Simulation summary

polar orthorhombic (Pca21) ZrO₂ with Y on 6.25% of the cation sites and Ta on 6.25% of the cation sites, clamped to the polar phase's (001) plane at 0% biaxial strain, in its own lowest orientation, one quasi-random Zr28Y2Ta2O64 cell by r²SCAN+rVV10 → mean Y charge state from Bader partitioning, positive for electron loss 2.25 e, mean Zr charge state from Bader partitioning, positive for electron loss 2.69 e, mean Ta charge state from Bader partitioning, positive for electron loss 3.04 e, mean O charge state from Bader partitioning, positive for electron loss -1.34 e
polar orthorhombic (Pca21) ZrO2 with Y on 6.25% of the cation sites and compensating vacancies on 1.56% of the O sites, with the dopants filling adjacent cation planes in turn, normal to the polar phase's b axis, stress-free, Zr30Y2O63 cell by r²SCAN+rVV10 → mean Y charge state from Bader partitioning, positive for electron loss 2.24 e, mean Zr charge state from Bader partitioning, positive for electron loss 2.69 e, mean O charge state from Bader partitioning, positive for electron loss -1.35 e